Simulation summary

We ran PBEsol ΔSCF on r2SCAN+rVV10 geometries on a surface N atom (bonded to 2 H and Al, and to Zr of the adsorbate; accepting an H bond from N, donating an H bond to Cl, donating an H bond to N; level with the adsorbate-free surface's top heavy atom; one of 3 alike) beside intact adsorbed ZrCl4 on AlN(0001) with 0.75 ML NH2 and 0.25 ML NH3 together capping every top Al atom (coverage 1.00 per nm²) (remark: its lab check passed, but had no case like this; the slab has an unscreened polarization field; the slab's own field lowers the top's lines by roughly 0.55 eV against the substrate's) and found that its N 1s BE (vs. E_vac of the adsorbate-free surface, one-point calibration to experiment) is 401.52 eV and its nitrogen 1s core-electron binding energy shift (ΔCEBE) from the same level in the substrate is 0.68 eV.

When the Si–C bond-breaking reaction between H2O and the organosilicate low-k model compound Si(OH)F2-CH3 in the aqueous phase (3 further explicit waters, in pure water, associative path) is calculated with B3LYP-D4/C-PCM (remark: this method missed its lab check), the free energy difference at 25 °C between the two points that fix the ωB97M-V barrier (upper minus lower) is 173.2 kJ mol⁻¹.